non-crystalline SiO2 with 4.1 surface OH groups per square nanometer, reaction O-H* + RuCpEt(CO)2 → O-RuEt(CO)2* + CpH (RuCpEt(CO)2 = dicarbonyl(cyclopentadienyl)(ethyl)ruthenium) at a full inhibitor layer of (dimethylamino)trimethylsilane (bound by SiMe3(NMe2) + H* → SiC3H9* + C2H7N; 2.8 per nm²), 1.45 nm² supercell, gas pressure 10 Pa / transition-state theory on r2SCAN+rVV10 (remark: not checked against measurements; a higher saddle may lie on the way; an unconfirmed saddle; one patch of a glass that a learned potential made; the slab has a lower form; with estimated vibrations) / Arrhenius activation energy of the reaction from the adsorbed state (250 °C): 3.08 eV / log10 of the prefactor of the reaction from the adsorbed state in s⁻¹ (250 °C): 12.0 / log10 of the rate constant of the reaction from the adsorbed state in s⁻¹ (250 °C): -17.7 / log10 of the reverse rate constant in s⁻¹ (250 °C): 8.1 / log10 of the reaction probability per collision (250 °C): -31.0
W (110), bare, reaction Mo(CO)6 → Mo(CO)5* + CO* at a full inhibitor layer of octylphosphonic acid (bound by OctPO3H2 → PC8H18O3* + ½ H2; 5.4 per nm²), less one molecule per cell,, 1.48 nm² supercell, gas pressure 10 Pa / transition-state theory on rev-vdW-DF2//r2SCAN+rVV10 (remark: not checked against measurements; from a constrained structure, not a true saddle; the inhibitors move aside, over an unknown barrier; the reference layer relaxed to a lower form; the top may be a constrained point on the way into the layer; with estimated vibrations) / Arrhenius activation energy of the reaction from the adsorbed state (250 °C): 4.25 eV / log10 of the rate constant of the reaction from the adsorbed state in s⁻¹ (250 °C): -28.9 / log10 of the reaction probability per collision (250 °C): -42.4
amorphous Si3N4 with 4.3 NH2 and 4.3 NH per nm², reaction [C11H19O2]* + Ru(tmm)(CO)3 → [C11H19O2]Ru(tmm)(CO)2* + CO (Ru(tmm)(CO)3 = tricarbonyl(trimethylenemethane)ruthenium) at a full inhibitor layer of 2,2,6,6-tetramethyl-3,5-heptanedione (enol) (bound by Hthd + NH2* → C11H19O2* + NH3; 1.7 per nm²), 1.16 nm² cell, gas at 10 Pa / transition-state theory on optB88-vdW//r2SCAN+rVV10 (remark: not checked against measurements; an unconfirmed saddle; its edge-sharing tetrahedra may be unusually reactive; one patch of a glass that a learned potential made; the slab has a lower form; with estimated vibrations) / Arrhenius activation energy of the reaction from the adsorbed state (250 °C): 2.51 eV / log10 of the rate constant of the reaction from the adsorbed state in s⁻¹ (250 °C): -10.7 / log10 of the reverse rate constant in s⁻¹ (250 °C): 8.4 / log10 of the reaction probability per collision (250 °C): -22.8
clean (100) surface of TiN, reaction Mo(NMe2)4 → C8H23MoN4* + H* (by C-H scission, on the surface's metal atoms; Mo(NMe2)4 = tetrakis(dimethylamido)molybdenum) at a full inhibitor layer of bis(dimethylamino)dimethylsilane (bound by SiMe2(NMe2)2 → SiC4H12N* + C2H6N*; 1.1 per nm²), less one molecule per cell,, 1.78 nm² supercell, gas pressure 10 Pa / transition-state theory on optB88-vdW//r2SCAN+rVV10 (remark: not checked against measurements; with estimated vibrations) / Arrhenius activation energy of the reaction from the adsorbed state (250 °C): 2.27 eV / log10 of the rate constant of the reaction from the adsorbed state in s⁻¹ (250 °C): -8.7 / log10 of the reverse rate constant in s⁻¹ (250 °C): -5.1 / log10 of the reaction probability per collision (250 °C): -4.5